First-principles data

WC run on BaSr₂Cu intermetallic in P4mm finished: electronic DOS in a window of about ±0.2 eV centered on the Fermi energy = 1.067 states/eV per atom
hybrid DFT (HSE06) run on ScCo₄Zn intermetallic in F4̄3m, +3% uniaxial deformation along [111] finished: electronic DOS in a window of about ±0.2 eV centered on the Fermi energy = 0.372 states/eV per atom, spin polarization ratio near the Fermi energy = 16.47 %, largest atomic spin magnetic moment = 1.988 μ_B, strain energy = 5.445 meV per atom, uniaxial stress (+ tensile, − compressive) = 4.205 GPa